Within DFT (r2SCAN), Sr₃Zn₂Ga [No. 15] is found to have an average energy of a set of vacancies of 1.11 eV.
Within DFT (r2SCAN), AgZn₂AlS₄ [No. 121] is found to have a ρ_calc of 4.01 g/cm^3, an energy relative to competing phases of 13 meV/atom and an atomization energy per atom of 3.59 eV per atom.
Within DFT (r2SCAN), In₂TeSe₂ [No. 109] is found to have a net magnetic moment μ of 0.0 μB per atom.
TlAg7(P2O7)4 [P1] was studied in DFT (r2SCAN), where its shear modulus G equals 30 GPa and its Young's modulus (Y) equals 81 GPa.
SrSnP [P4/nmm] was studied in r2SCAN+rVV10, where its formation energy from the elements equals -0.9 eV per atom.
Within DFT (r2SCAN), the (102) surface of CdTiO3 [Pna21] is found to have a surface energy γ of 1.2 J/m2.
NaCl-type neodymium monotelluride was studied in DFT-PBEsol, where its bulk elastic modulus equals 66 GPa.
Within hybrid DFT (HSE06), AgCd₂InS₄ [No. 121] is found to have a net magnetic moment μ of 0.0 μB per atom.
Within DFT (r2SCAN), full-Heusler Fe₂VSi is found to have a ρ_calc of 7.12 g/cm^3, an energy relative to competing phases of -23 meV/atom, an atomization energy per atom of 5.03 eV per atom and an electronic density of states at the Fermi level N(E_F) of 0.36 per eV per atom.
BaGa₂As₂ [No. 14] was studied in DFT (r2SCAN), where its net magnetic moment μ equals 0.0 μB per atom.
Within HSE06+D3, Hg₄CdSe₅ [No. 119] is found to have a computed minimum direct energy gap of 0.18 eV, a computed E_g^SOC of 0.05 eV, a ρ_calc of 7.75 g/cm^3 and an energy relative to competing phases of 3 meV/atom.
Within r2SCAN+rVV10, CsIr2In9 [P6/mmm] is found to have a net magnetic moment μ of 0.0 μB per atom.
MgAg₂Cd [No. 225] was studied in DFT (r2SCAN), where its formation energy from the elements equals -0.2 eV per atom.
Within DFT (r2SCAN), MgAg₆Zn₆(112̄0) surface [No. 148] is found to have a workfunction of 4.5 eV.
AlTi₇F₂₄ [No. 2] was studied in r2SCAN+U, where its net magnetic moment μ equals 0.2 μB per atom.
A Vac_Te× center in Tb₄Sb₃Te [No. 221] (Te-rich) was studied in r2SCAN+rVV10, where its energy of formation equals 4.5 eV.